First-principles data

Compound & Symmetry & Case & measured & Functional & Result \\
\hline
orthorhombic AgPS4Zn & Pna21, #33 & - & - & r²SCAN & electron polaron coupling constant α 1.26; polaron binding energy for electrons 40 meV; m*_pol (electron) 1.3 m_e; hole Fröhlich coupling constant 1.25; polaron binding energy Ep (holes) 40 meV; polaron effective mass mp* (holes) 1.3 m_e \\
trigonal BBrO3Pb2 & P321, #150 & - & - & r²SCAN & no 2.001; refractive index nc (E ∥ c) 1.995 \\
trigonal Cu2HfP2 & P-3m1, #164 & - & - & PBEsol with spin–orbit coupling & superconducting transition temperature for μ* = 0.10 0.00 K; superconducting transition temperature for μ* = 0.16 0.00 K \\
trigonal NbO6SbSr & P-31c, #163 & - & - & r²SCAN & highest polar longitudinal optical phonon frequency 713 cm-1 \\
trigonal Ga2Mg2S3Se2 & P-3m1, #164 & temperature: 300 K & - & r²SCAN+rVV10 & 50% thermal conductivity accumulation frequency 65 cm-1; 90% thermal conductivity accumulation frequency 131 cm-1 \\
GaAlSe3 & Cmc21 & - & - & r²SCAN and r²SCAN+rVV10 & ε(0) 10.9 \\
monoclinic AgKS2SeZr & P21/m, #11 & - & - & r²SCAN & rms atomic displacement of potassium per Cartesian direction at 298 K 0.160 Å; rms atomic displacement of silver per Cartesian direction at 298 K 0.137 Å; rms atomic displacement of zirconium per Cartesian direction at 298 K 0.099 Å; rms atomic displacement of selenium per Cartesian direction at 298 K 0.115 Å; rms atomic displacement of sulfur per Cartesian direction at 298 K 0.100 Å \\
hexagonal Cs2Ge3O9Ti & P63/m, #176 & - & - & r²SCAN & rms atomic displacement of cesium per Cartesian direction at 298 K 0.116 Å; rms atomic displacement of titanium per Cartesian direction at 298 K 0.072 Å; rms atomic displacement of germanium per Cartesian direction at 298 K 0.072 Å; rms atomic displacement of oxygen per Cartesian direction at 298 K 0.110 Å \\
Sb2Se3 & C2/m & - & Sb2Se3 (Pnma): electronic permittivity 13.7 (in the basal plane) & r²SCAN+rVV10 and r²SCAN & most intense Raman peak 182 cm-1; integrated intensity of the strongest Raman line as a percentage of the total 35; scattering efficiency per unit path length and solid angle of the strongest Raman peak 170000 ×10⁻⁹ per cm per sr; spectrally integrated Raman efficiency (all bands) 490000 ×10⁻⁹ per cm per sr; mean optical dielectric constant 17.73 \\
triclinic Mg2O7V2 & - & - & - & r²SCAN & root-mean-square displacement of oxygen atoms along a at 298 K 0.100 Å; b-axis RMS displacement of O at 298 K 0.103 Å; rms thermal displacement of O atoms parallel to c at 298 K 0.100 Å \\
CsCl-type HgLu & - & - & - & PBEsol with spin–orbit coupling & superconducting transition temperature for μ* = 0.10 0.71 K; superconducting transition temperature for μ* = 0.16 0.18 K \\
CuGePS & R3m & - & - & r²SCAN & rms thermal displacement of S atoms parallel to c at 298 K 0.082 Å; rms thermal displacement of S atoms normal to the c axis at 298 K 0.093 Å \\
half-Heusler HfPdSn & F-43m & electrons & - & HSE06 with spin–orbit coupling & S at carrier concentration 1e+18 cm⁻³ and T = 900 K -90 uV/K; S at carrier concentration 1e+19 cm⁻³ and T = 900 K -290 uV/K; S at carrier concentration 1e+20 cm⁻³ and T = 900 K -269 uV/K; S at carrier concentration 1e+21 cm⁻³ and T = 900 K -106 uV/K \\
rhombohedral AgO3Ta & R3c, #161 & - & - & r²SCAN & most intense Raman peak 53 cm-1; integrated intensity of the strongest Raman line as a percentage of the total 48; scattering efficiency per unit path length and solid angle of the strongest Raman peak 3000 ×10⁻⁹ per cm per sr; spectrally integrated Raman efficiency (all bands) 6300 ×10⁻⁹ per cm per sr; mean optical dielectric constant 5.91 \\
orthorhombic As2CdSr2 & Cmc21, #36 & conduction electrons & - & HSE06 with spin–orbit coupling & S at carrier concentration 1e+18 cm⁻³ and T = 900 K -394 uV/K; S at carrier concentration 1e+19 cm⁻³ and T = 900 K -209 uV/K; S at carrier concentration 1e+20 cm⁻³ and T = 900 K -96 uV/K \\
rhombohedral CdHO3P & R-3, #148 & temperature: 600 K & - & r²SCAN & κL along a 1.2 W/m-K; b-axis lattice thermal conductivity 1.2 W/m-K; lattice thermal conductivity along [001] 1.3 W/m-K \\